Simulation summary

Task: estimate the HISS result for ZrCrSb (space group Pnma).
Answer: calculated band gap 0.00 eV

Task: estimate the PBEsol result for Sn3Pb3STe5 (space group Cm).
Answer: calculated band gap 0.18 eV

Task: estimate the rev-vdW-DF2 result for SnGeSe2 (space group P2_1/c).
Answer: calculated band gap 0.63 eV

Task: estimate the HSE06 result for wolframite InTaO4 (space group P2/c).
Answer: calculated band gap 5.30 eV